Simulation summary

## Hg3 Se2 Te2 Zn1 in Pm, #6, arsenic dopant on a tellurium site (next to 4 Hg), 1 out of 8
PBEsol results
substitution energy: 0.65 eV

## Cd2Zn3S5 in Cm, (010) surface, 3.9 Å film
HSE06 results
ionization potential (IP): 6.73 eV